DFT results

| Compound | Space group | System | Functional | Remark | Result |
|---|---|---|---|---|---|
| Ba₃SrCo₂O₉ | No. 164 | - | PET-OMat-S (machine-learned potential) | - | shear modulus (VRH average) 41.61 GPa; aggregate Young's modulus Y (VRH) 106.5 GPa; elastic constant C11 147.2 GPa; elastic constant C12 66.55 GPa; elastic constant C13 44.59 GPa; elastic constant C33 127.5 GPa |
| Fe5Ge | Cmmm | - | PBEsol | doubtful: it relaxed to a cell whose proportions differ from the given one's by over 8% | cell volume per atom 11.1 Å^3/atom |
| Ti₂Ir | No. 140 | - | r2SCAN | - | formation enthalpy -0.66 eV atom⁻¹ |
| Ge₃Si₄C₃ | No. 8 | biaxially strained by +0.5% in the (100) plane | AM05 | - | calculated band gap 0.00 eV |
| Ni₂Cu₄Al | No. 160 | biaxially strained by -0.8% in the (0001) plane | PBEsol | - | magnetic moment 0.04 μB/atom |
| Mg₂MoInO₆ | No. 146 | biaxially strained by +1% in the (0001) plane | PBEsol | - | calculated band gap 0.00 eV |
| Sc5TiRu8In2 | P2/m | - | r2SCAN | - | formation enthalpy -0.50 eV atom⁻¹ |
| Pb4HgSeTe4 | I4/mmm | - | PBEsol | - | K_0 42 GPa |
| InAl₂GaP₃Sb | No. 6 | - | PBE0 | - | calculated band gap 1.71 eV |
| RbIBr₂ (rubidium dibromoiodide) | No. 166 | - | HSE06 | - | formation enthalpy -1.09 eV atom⁻¹ |
| mu-Nb₆Co₇ | No. 166 | ε_[0001] = +1%, uniaxial | r2SCAN | - | density of states within about 0.4 eV of the Fermi energy 1.095 states/eV per atom; spin polarization around the Fermi energy -17.61 %; largest local magnetic moment (spin contribution) 1.728 Bohr magnetons |
| Na5CuN2 | I4/mmm | -0.5% uniaxial strain along [001] | r2SCAN | - | density of states within about 0.2 eV of the Fermi energy 0.377 states/eV per atom; strain energy per atom 0.215 meV atom⁻¹; uniaxial stress (tension positive) -0.616 GPa |
| EuZnIn | No. 44 | (001) biaxial strain, ε_∥ = +1.6%, ε_⊥ = 0 | PBEsol | doubtful | density of states within about 0.2 eV of the Fermi energy 1.741 states/eV per atom |
| CdGeCl₄ | No. 12 | - | r²SCAN+rVV10 | - | cell volume per atom 25.0 Å^3/atom |
| Mo₃MnSn₂C₂ | No. 156 | in the Mo₃MnGa₂C₂ lattice | r2SCAN | - | magnetic moment 0.17 μB/atom |
| dimorphite (tetraarsenic trisulfide) | - | biaxially strained by -0.5% in the (001) plane | HSE06+D3 | - | calculated band gap 2.96 eV |